DFT results

amorphous Al2O3 with 7.2 OH per nm², C atom (bonded to 2 H, O and C) of intact adsorbed BuOH, coverage 0.90 per nm² | HSE06 ΔSCF on r2SCAN+rVV10 geometries (remark: one small patch, and a learned potential made the glass; the surface is metastable, as it has a lower form) | C 1s binding energy (referenced to the vacuum level of the adsorbate-free surface, calibrated to one measured line): 292.48 eV
gas-phase reaction MoCl5(thf) → MoCl5 + THF, thf: tetrahydrofuran | PBE0-D3(BJ) | Mo-O bond length to the leaving ligand in the reactant: 2.163 angstrom | total Wiberg-Mayer bond index to the leaving ligand: 0.34 | relaxed bond stiffness (inverse compliance) of the bond being cleaved: 78 N/m | net Bader charge on the leaving group in the reactant: 0.13 e | electronic dissociation energy to unrelaxed fragments: 152 kJ/mol
bare (110) face of tungsten, tricarbonyl(trimethylenemethane)ruthenium adsorbed on a full inhibitor layer of acetylacetone (enol) (bound by Hacac → C5H7O2* + ½ H2; 2.7 per nm²), less one molecule per cell,, 1.48 nm² cell | transition-state theory on rev-vdW-DF2//r2SCAN+rVV10 (remark: not checked against measurements; with estimated vibrations) | activation energy for molecular desorption from the Arrhenius equation at 250 °C: 4.50 eV | common logarithm of k_des in s⁻¹ for the molecularly adsorbed species leaving intact at 150 °C: -33.4 | common logarithm of k_des in s⁻¹ for the molecularly adsorbed species leaving intact at 250 °C: -23.1 | common logarithm of k_des in s⁻¹ for the molecularly adsorbed species leaving intact at 350 °C: -16.1
threefold-coordinated C atom (Si_3≡C•) near the interface of SiO₂ on polar 4H-SiC faces, 0.8 Å into the 4H-SiC from interface 2, the C face, (000-1), of 4H-SiC against SiO2, total charge 0, reaction: among the atoms of C• + HCl, a step that breaks Cl-H and forms Si-Cl and O-H | HSE06 (remark: one path at one site in one model; not checked against measurements) | initial-state energy relative to the isolated neutral dangling bond and gas-phase HCl: 0.37 eV | formation energy of the final state from the neutral dangling bond and gas-phase HCl: 1.65 eV | ΔE_rxn (separated reactants → separated products): 2.86 eV
(2×2)-O/Ru(0001) (0.25 ML, hcp hollow), surface Ru atom (bonded to O and 9 Ru, and to Pt of the adsorbate; 1.1 Å below the adsorbate-free surface's top heavy atom; one of 2 alike) beside the adsorbed product of the step Pt(MeCp)Me3 → Pt(MeCp)Me2* + Me*, coverage 0.99 per nm² | r2SCAN+rVV10 (remark: the product may have lower forms) | d(Ru–O): 2.02 angstrom | minimum Ru–Ru bond length: 2.54 angstrom | d_max(Ru–Ru): 2.87 angstrom | d(Ru–Pt_ads): 2.79 angstrom
monoclinic ZrO2 in P21/c, interstitial Ti, in the growth that favours it most, with chemical potentials relative to the elements of -0.28 eV for Ti | r2SCAN with HSE06 band edges (remark: a lower state may be missing; an unsure finite-size correction; not checked against measurements) | formation energy E_f of the defect with charge +4 for a Fermi level at the top of the valence band: -10.98 eV
clean Ge(111) 2×2 surface with Ge adatoms, reaction Si2H6(g) → Si2H5* + H* (dissociative adsorption; Si2H5 goes to the Ge rest atom and H to the Ge adatom) at an adatom and the nearest rest atom (bare Ge and bare Ge), 1.66 nm² cell | transition-state theory on RPBE//r2SCAN+rVV10 (remark: r2SCAN+rVV10 missed its lab check on barriers; a lower path may exist) | base-10 logarithm of the per-site rate (s⁻¹, per free site) of barrier crossing from the gas at 1 Torr and 300 °C: -7.7 | base-10 logarithm of the per-site rate (s⁻¹, per free site) of barrier crossing from the gas at 1 Torr and 400 °C: -6.3 | base-10 logarithm of the per-site rate (s⁻¹, per free site) of barrier crossing from the gas at 1 Torr and 500 °C: -5.2
the reaction Al(C2H5)3Br* → Al(C2H5)3* + Br* on Al-terminated Al3Ti(110) | rev-vdW-DF2 (remark: this method missed its lab check; a reactant or product has no intact minimum) | activation energy from the adsorbed reactant: 0.35 eV
gaseous Zr(OH)⁻, triplet, anion of: hydroxozirconium | ωB97X-D3(BJ) | zero-point energy correction: 0.298 eV
HfO2 in Pca21, Sn on Hf's site, with the pure elements as reservoirs | rev-vdW-DF2 with HSE06 band edges (remark: not checked against measurements) | defect formation energy E^f for a mid-gap Fermi level: 6.03 eV | ground-state defect charge for EF − EV = Eg/2: 0.00 e
F + Ta system (two neutral atoms in free space), lowest electronic state found, head-on collision, by centre-of-mass energy | scalar-relativistic PBE0 (remark: not checked against measurements; lacks spin-orbit coupling, which matters here) | minimum interatomic separation R_min in a collision at 1 eV: 1.379 angstrom | minimum interatomic separation R_min in a collision at 3 eV: 1.342 angstrom | minimum interatomic separation R_min in a collision at 10 eV: 1.248 angstrom | minimum interatomic separation R_min in a collision at 30 eV: 1.100 angstrom | minimum interatomic separation R_min in a collision at 100 eV: 0.888 angstrom
Ge-doped monoclinic Hf₀.₅Zr₀.₅O₂ (P21/c) with 9.38% of cation sites substituted, stress-free, one quasi-random Zr15Hf14Ge3O64 cell | HSE06 (remark: not checked against measurements) | ε∞ (mean): 4.35
amorphous mixed oxide of indium, gallium and zinc in the atomic proportions 2:1:1, In atom (bonded to 6 O; 3.97 Å from the defect) at an O vacancy (charge +2; the missing O was bonded to 3 In and 1 Zn; nearest metals In at 2.2 Å, In at 2.6 Å, Zn at 2.7 Å, In at 2.7 Å and In at 3.3 Å) | LAK on r2SCAN geometries (remark: such values missed their lab check, which had only other elements; a learned potential made the glass; includes a lasting rearrangement of the glass) | ¹¹⁵In quadrupolar coupling constant C_Q: -275 MHz
one Cl atom replacing one O atom in amorphous In-Ga-Zn oxide (In:Ga:Zn atomic ratio 1:2:1), at an O site originally bonded to Zn at 1.99 Å, In at 2.16 Å, Ga at 2.18 Å, In at 2.23 Å, Fermi level at the conduction band minimum, against ½Cl2 and ½O2 | HSE06 (remark: a learned potential made the glass; not checked against measurements; one site in one model) | E^f (q = +1): 2.00 eV
N₃Ta₄ in #139, dissolved Ni, an ordered alloy, rich limits set by the pure elements or spontaneous vacancies, ignoring other compounds | RPBE on r2SCAN geometries (remark: not checked against measurements; this route is in doubt) | Q_int (equilibrium, Ta-rich, from the most stable site): 5.39 eV | Q_int (equilibrium, N-rich, from the most stable site): 5.48 eV
p(2×2)-O/Ir(111) (0.25 ML, fcc hollow), O atom (bonded to H and C; donating an H bond to O) of intact adsorbed HCOOH, coverage 0.98 per nm² | r2SCAN ΔSCF on r2SCAN+rVV10 geometries | EB(O 1s) (EF = 0, calibrated to one experimental line): 533.20 eV
gaseous CoEt(CO)3, name: tricarbonyl(ethyl)cobalt | ωB97M-V//ωB97X-D3(BJ) | C 2p character of the excess-electron orbital in the rearranged anion: 44 % | Co 3d character of the excess-electron orbital in the rearranged anion: 29 % | O 2p character of the excess-electron orbital in the rearranged anion: 11 % | Co 4s character of the excess-electron orbital in the rearranged anion: 5 % | share of the molecular orbital holding the rearranged anion's excess electron that falls outside the free atoms' occupied shells: 5 % | RMS radius of the excess-electron orbital in the rearranged anion: 1.9 angstrom
electron-induced dipolar dissociation of gaseous TiCl₃(NH₃) into Cl⁻ and TiCl₂(NH₃)⁺ | CCSD(T)//ωB97X-D3(BJ) (remark: not checked against measurements; some of this molecule's thresholds have a large triples correction) | thermochemical threshold Eth(0 K): 7.82 eV
dried a-SiO₂ with strained, exposed Si atoms and 1.4 free OH groups per nm², surface O atom (bonded to Si, and to Si of the adsorbate; 0.3 Å below the adsorbate-free surface's top heavy atom) beside reacted Si(OEt)4 (split into C6H15O3Si (on O) and C2H5O (on Si)), coverage 0.69 per nm² | r2SCAN+rVV10 (remark: one small patch, and a learned potential made the glass; the surface is metastable, as it has a lower form; other products may be lower) | d(O–Si): 1.62 angstrom | d(O–Si_ads): 1.64 angstrom
CH₃N on the Al-terminated (001) surface of θ-phase CuAl₂ | r2SCAN+rVV10//rev-vdW-DF2 (remark: the same calculation in rev-vdW-DF2 missed its lab check) | ΔE_form with CH₄, NH₃ and H₂ gases as the energy reference: -0.32 eV
amorphous In-Ga-Zn oxide (In:Ga:Zn = 1:3:6), Ga atom (neighbours O at 1.80, 1.84 and 1.93 Å; H at 1.60 Å; nearest metal Zn at 2.95 Å; 1.6 Å from the defect) at interstitial H (charge -1; as H on metal; nearest metals Ga at 1.6 Å, Zn at 1.9 Å, Zn at 2.6 Å, Ga at 2.7 Å and Ga at 3.1 Å) | r2SCAN (remark: not checked against measurements; a learned potential made the glass; usually not the lowest form at this charge; without the cell's charged background, about 0.2 eV higher per unit of positive charge; with the core hole its sign may differ) | initial-state chemical shift of the Ga 1s binding energy from its mean in the defect-free film: -0.06 eV | defect-induced initial-state shift in the Ga 1s binding energy of the same atom: -0.05 eV
low-density amorphous InGaZnO₄ (5.24 g/cm³), O atom (bonded to 2 In and 1 Ga; 3.62 Å from the defect) at interstitial H (charge -1; as a hydroxyl; nearest metals Ga at 2.5 Å, In at 2.6 Å, Zn at 2.8 Å, In at 3.0 Å and In at 3.1 Å) | r2SCAN (remark: such values missed their lab check; a learned potential made the glass; metals trap two of the electrons, and in HSE06 such forms are almost never as stable as charge +1) | ¹⁷O NMR quadrupolar coupling parameter C_Q: 4.41 MHz | ηQ: 0.80
an isolated pair of neutral Xe and Lu atoms, lowest electronic state found, head-on collision, by centre-of-mass energy | scalar-relativistic Hartree-Fock (remark: not checked against measurements) | minimum interatomic separation R_min in a collision at 1 eV: 2.894 angstrom | minimum interatomic separation R_min in a collision at 3 eV: 2.431 angstrom | minimum interatomic separation R_min in a collision at 10 eV: 2.016 angstrom | minimum interatomic separation R_min in a collision at 30 eV: 1.667 angstrom | minimum interatomic separation R_min in a collision at 100 eV: 1.300 angstrom | minimum interatomic separation R_min in a collision at 300 eV: 1.008 angstrom
non-crystalline silicon oxycarbide containing 9 atom % C but no H (simulation cell Si₄₂C₁₀O₆₄), reaction Si-C + NH3 → Si-NH2 + H-C of one molecule with one Si-C bond, at one 1.97 Å bond picked as typical, with the attacked Si bonded to 3 O and 1 C, and the leaving C to 4 Si at angles of 100°, 110° and 111° to the bond | PBE0-D3(BJ) on r2SCAN+rVV10 geometries (remark: not checked against measurements; the glass is a bond-switching model; other bonds change too) | pre-reaction complex (PRC) formation energy from the free gas molecule and the empty glass host: 1.38 eV
amorphous mixed oxide of indium, gallium and zinc in the atomic proportions 4:2:3, O atom (bonded to 2 In, 1 Ga and 1 Zn; 2.92 Å from the defect) at an O vacancy holding one H (charge -1; as H on metal; the missing O was bonded to 2 In and 2 Zn; nearest metals Zn at 1.8 Å, Zn at 1.9 Å, In at 2.1 Å, In at 2.5 Å and Zn at 3.6 Å) | r2SCAN (remark: not checked against measurements; a learned potential made the glass; it may ionize in a larger cell; metals trap two of the electrons, and in HSE06 such forms are almost never as stable as charge +1; without the cell's charged background, about 0.2 eV higher per unit of positive charge; with the core hole its sign may differ) | initial-state chemical shift of the O 1s binding energy from its mean in the defect-free film: 0.26 eV | defect-induced initial-state shift in the O 1s binding energy of the same atom: 0.18 eV
Σ5 (310)[001] symmetric tilt grain boundary in bcc Mo, pulled along its normal at 0 K with the lateral lattice held, 52-site bicrystal 5.2 Å across at its narrowest with boundaries 13 Å apart, 450 eV cutoff, strain counted from the clean bicrystal's length, tension positive | PBEsol (remark: not fully relaxed) | stress along the loading direction at 12% strain: 16.4 GPa
Ne + Cs system (two neutral atoms in free space), lowest electronic state found, head-on collision, by centre-of-mass energy | scalar-relativistic CCSD(T) (remark: not checked against measurements) | minimum interatomic separation R_min in a collision at 1 eV: 2.296 angstrom | minimum interatomic separation R_min in a collision at 3 eV: 1.989 angstrom | minimum interatomic separation R_min in a collision at 10 eV: 1.637 angstrom | minimum interatomic separation R_min in a collision at 30 eV: 1.300 angstrom | minimum interatomic separation R_min in a collision at 100 eV: 0.990 angstrom | minimum interatomic separation R_min in a collision at 300 eV: 0.756 angstrom
fcc Rh(111) roughened by a two-layer-high mound of about one monolayer of its own atoms, 100 Å² surface cell | r2SCAN (remark: not checked against measurements) | share of surface-reflected electrons that conserve k∥: 0.15 | electron band-switching probability on reflection: 0.54
gas-phase reaction Rh(acac)(chd) → Rh(acac) + chd, acac: acetylacetonato, chd: 1,3-cyclohexadiene | r2SCAN-D4//PBE0-D3(BJ) (remark: not checked against measurements; a ground state's spin is unsure) | bond dissociation enthalpy at 298 K: 331.9 kJ/mol
amorphous Si₃N₄ surface with 4.3 NH₂ nm⁻² and 4.3 NH nm⁻², reaction MoOF4 → MoOF3* + F* at a full inhibitor layer of acetic acid (bound by AcOH + NH2* → C2H3O2* + NH3; 4.3 per nm²), 1.16 nm² cell | optB88-vdW//r2SCAN+rVV10 (remark: not checked against measurements; its edge-sharing tetrahedra may be unusually reactive; one patch of a glass that a learned potential made; other bonds change too; the slab has a lower form) | ΔE_rxn (separated reactants → adsorbed products): -1.46 eV
(OH + H)/Si(100)-(2×1) (one pair per dimer, all OH on one side of the row), Hf atom (in C6H16HfN2; bonded to 2 N, and to 2 O of the surface) of the adsorbed product of the step O-H* + O-Hf(NEtMe)3* → (O)2Hf(NEtMe)2* + HNEtMe (earlier: Hf(NEtMe)4 binds at O-H and loses NEtMe as HNEtMe), coverage 0.85 per nm² | r2SCAN ΔSCF on r2SCAN+rVV10 geometries (remark: its lab check passed, but had no case like this; its calibration, in a metal, may not carry over; the product may have lower forms; less sure, as electrons probably drifted into a level that the hole pulls down; less sure for a transition metal in a compound) | Hf 4f7/2 binding energy (referenced to the vacuum level of the adsorbate-free surface, calibrated to one measured line): 20.25 eV
GaN, Mo substituting for Ga (Mo(Ga)), in the growth that favours it most, with chemical potentials relative to the elements of -0.16 eV for Mo and -0.27 eV for Ga | r2SCAN with HSE06 band edges (remark: not checked against measurements) | formation energy E_f of the defect with charge +2 for a Fermi level at the top of the valence band: -1.27 eV | formation energy E_f of the defect with charge +1 for a Fermi level at the top of the valence band: 0.13 eV | defect formation energy E^f for a mid-gap Fermi level: 1.74 eV